1. FrTl2Cl3(100) (I4/mmm, No. 139), t_film = 7.0 Å: r²SCAN+SOC electron affinity 2.7 eV
2. Cu5Sn (F-43m, No. 216), zinc at the tin position (Zn_Sn), 1/4 substitution: HSE06 substitution energy 0.3 eV
3. Hf2Sb(001) (I4/mmm, No. 139), t_film = 18.9 Å: HSE06 density of states within about 0.2 eV of the Fermi level 0.888 states/eV per atom
4. Na2UTeO7 (Ama2, No. 40), calcium at the sodium position (Ca_Na) (8-fold site), 1/8 substitution: r2SCAN (remark: doubtful: it includes the strain energy of another functional's geometry) substitution energy -2.8 eV
5. Ti7C3N4 (R-3m, No. 166): LDA density of states within about 0.4 eV of the Fermi level 0.329 states/eV per atom
6. Fr2Na3I5 (C2/m), Mg substituting for Na (6-fold site), 1 in 9: PBE0 computed widest gap near the Fermi level 2.870 eV, computed gap between filled and empty levels 1.582 eV, net spin moment of the cell 1 μB
7. Fr2N2Br(010) (C2/m, No. 12), t_film = 7.4 Å: r2SCAN mean distance to the nearest neighbour 2.475 Å, distance between the film's outermost nuclei 5.369 Å, shortest distance between two atoms 1.149 Å
8. Ca2IrPtSn4 (Amm2, No. 38): WC (remark: doubtful: it includes the strain energy of another functional's geometry) energy of formation -0.7 eV/atom
9. Ti4SiBi2 (I4/mcm), (101) surface, 11.1 Å film: HSE06 computed band gap 0.0 eV
10. Sr4RuFe3O12 (P4/mmm), neutral Ru-on-Fe antisite (site 1 of 3), 40-atom cell: HSE06 largest spin moment on one atom 4.070 μB
11. Mg3NiIn3Ge2(10-10) (P-62m, No. 189), t_film = 12.5 Å: HSE06 work function 3.9 eV
12. TiTaWAl (P4mm, No. 99): r2SCAN density of states within about 0.2 eV of the Fermi level 0.531 states/eV per atom, mean Fermi velocity 3.121 10⁵ m/s